First-principles data

Calculations on the tetragonal HgNa$_{4}$Te$_{2}$ (1 0 1) surface in P4/mmm with r2SCAN+rVV10 yield a surface energy of 0.28 J/m². With r2SCAN, we obtain for the monoclinic In$_{17}$Li$_{3}$N$_{18}$ (1 0 0) surface in Pm (remark: may be polar) a surface energy of 1.37 J/m². Calculations on the monoclinic Hf$_{7}$Li$_{8}$N$_{12}$ (0 0 1) surface in C2/m with LDA yield an ionization potential of 2.46 eV. Calculations on the (0001) surface plane of Y₂Tc₃Ga in P6₃/mmc with r2SCAN yield an adsorption energy of N by r2SCAN of -1.53 eV, an adsorption energy of O by r2SCAN of -1.27 eV and an adsorption energy of N less that of O by r2SCAN of -0.27 eV. With r2SCAN+rVV10, we obtain for HgBe3Te4 in P-4m2 a volume of 25.1 Å³ per atom. With r2SCAN, we obtain for tetragonal Ga$_{4}$Ir$_{2}$BaGe in I4/mcm a density of 8.09 g/cm³, a cohesive energy of 4.13 eV/atom and a states at Fermi level of 0.317 per eV per atom. With r2SCAN+rVV10, we obtain for SrTh2SiBi2 in P-3m1 a formation energy of -0.86 eV per atom. With r2SCAN+DMFT at 600 K, we obtain for rock salt manganese mononitride in Fm$\bar{3}$m (double counting: following, kelvin: 600) a magnetic ions' share of the states at the poorer edge of the gap by DMFT, taken as 0 if there is no gap or a wide band sets it of 0.00 %. Calculations on trigonal TaHf$_{2}$C$_{3}$ in P$\bar{3}$m1 with r2SCAN yield a net magnetic moment of 0.00 μB per atom. With r2SCAN+rVV10, we obtain for monoclinic Ga$_{3}$Cs$_{3}$Te$_{2}$S$_{4}$ in C2/c a calculated least direct gap of 2.53 eV. Calculations on orthorhombic In$_{4}$AuNa in Cmcm with r2SCAN yield a density of 7.67 g/cm³, an energy above competing phases of 8 meV/atom, a cohesive energy of 2.62 eV/atom and a states at Fermi level of 0.30 per eV per atom. With PBEsol, we obtain for the hexagonal PdNiGe (0001) surface in P6$_{3}$/mmc (no spin) (remark: perhaps lowered by a distortion) a surface energy of 1.44 J/m². Calculations on Bi₇AlSi₈O₂₈ in P1 with B3LYP yield a formation energy of -2.29 eV per atom. With r2SCAN, we obtain for rhombohedral Mg$_{3}$PbCs$_{4}$I$_{12}$ in R$\bar{3}$m a density of 4.39 g/cm³, an energy above competing phases of 23 meV/atom and a cohesive energy of 2.68 eV/atom. With r2SCAN, we obtain for orthorhombic ordered Ni$_{2}$Ge$_{0.5}$Si$_{0.5}$ in Pnma a volume of 11.4 Å³ per atom. With r2SCAN, we obtain for TmSbO4 in P-1 a density of 8.07 g/cm³ and an energy above competing phases of -93 meV/atom.